When a (100) film of CaZn2GaAl (about 10 Å thick ({100} on the underlying tetragonal axes)) is calculated with PBEsol, the lattice constant a is 4.074 Å, the lattice constant b is 11.15 Å, the mean distance to the nearest neighbour is 2.629 Å and the height between the outermost atoms is 8.489 Å.

We ran HSE06 on the (110) surface of TaMo [I4/mmm] (14.4 Å film) and found that its density of states within about 0.2 eV of the Fermi level is 0.673 states/eV per atom.

When a nickel atom occupying a manganese lattice site (Ni(Mn)) in AlMn [P4/mmm, No. 123] (6.25% Ni) is calculated with PBEsol, the lattice constant a is 2.735 Å, the lattice constant c is 3.382 Å, the mean distance from the doped site to its 12 nearest neighbours is 2.616 Å and the change in volume per atom is -0.885 %.

When WOBr2I2 [C2/m, No. 12] is calculated with optB86b-vdW, the density of states within about 0.4 eV of the Fermi level is 0.299 states/eV per atom.

When CrNbN (101) [P4/nmm, No. 129] (5.5 Å film) is calculated with r2SCAN, the work function is 4.22 eV.

When BiB2O4F [P32, No. 145] is calculated with PBEsol, the formation energy is -2.29 eV/atom.

We ran PBEsol on Zn4Mg2S3Se3 [Cm, No. 8] and found that its lattice constant a is 20.58 Å, its lattice constant b is 3.944 Å and its lattice constant c is 6.866 Å.

When an antimony atom occupying an arsenic lattice site (Sb(As)) (next to 4 In) in Ga2In5P5As2 [Imm2, No. 44] (1 in 4) is calculated with r2SCAN+SOC (remark: doubtful: it includes the strain energy of another functional's geometry), the substitution energy is 0.69 eV.